First-principles data

Ge on Ru's site in amorphous Ru80P20 (mean over sites) was studied in RPBE on r2SCAN geometries (remark: not checked against measurements; a learned potential made the glass), where its E_sub (vs. bulk Ge and bulk Ru) equals -0.38 eV.